First-principles data

Compound; System; Theory; Remark; Result
a Ge vacancy near the interface of pseudomorphic Si0.75Ge0.25 on Si(001); 4.9 Å into the Si0.75Ge0.25 from interface 1, at a site bonded to 1 Ge + 3 Si; HISS; "one site in one model; one charge is only metastable; the same calculation in HSE06 missed its lab check"; Fermi level position above the Si0.75Ge0.25 VBM where the stable charge state changes between +2 and +1 -0.14 eV
silicon vacancy near the interface between SiO2 and Si0.75Ge0.25(110) strained to the Si lattice; in the Si0.75Ge0.25, 4.5 Å away from interface 2, site bonded to 1 germanium and 3 silicon atoms; HSE06 hybrid DFT; "one site in one model; a nearby site is lower; a lower state of another sort isn't counted; this method missed its lab check"; "Fermi level position above the Si0.75Ge0.25 VBM where the stable charge state changes between -1 and -2 0.78 eV; E_CBM(Si0.75Ge0.25) − ε(-1/-2) 0.11 eV; defect level (-1/-2) above EV of a-SiO2 4.64 eV; conduction band minimum of amorphous SiO2 minus the (-1/-2) charge transition level 2.83 eV"
interstitial H defect in the near-interface region of a HfO2/SiO2/Si0.75Ge0.25(001) stack with the Si0.75Ge0.25 strained to match Si; within Si0.75Ge0.25 at 0.4 Å from interface 4, formed by its lower (001) surface and SiO2, with bonds to 2 Si and 1 Si in charge states +1 and -1, respectively; r2SCAN meta-GGA; "one site in one model; the same calculation in HSE06 missed its lab check"; Fermi level position above the Si0.75Ge0.25 VBM where the stable charge state changes between +1 and -1 0.19 eV